| Crystal | Space group | System | Theory | Remark | Isotropic hyperfine constant a(²⁹Si) [MHz] | ²⁹Si anisotropic hyperfine parameter b (with A∥ = a + 2b) [MHz] |
|---|---|---|---|---|---|---|
| Si | - | Ge-vacancy complex, charge +1, spin 1/2, about Cs symmetry, nucleus: Si with 4 Si at 2.36 Å, 5.92 Å from the atom with the most spin, mean of 2 alike | PBEsol on HSE06 geometries | sensitive to the k-mesh; the isotropic part lacks core polarization | -12.6 | -1.67 |
| 3C-SiC | F-43m | Cl on C's site, 3C polytype, charge +2, spin 1/2, about Td symmetry, nucleus: Si with 4 C at 1.87 to 1.90 Å, 3.13 Å from the atom with the most spin, mean of 12 alike | DD-PBE0 on HSE06 geometries | the cell is far too small for this state; the isotropic part lacks core polarization | -1.09 | -0.73 |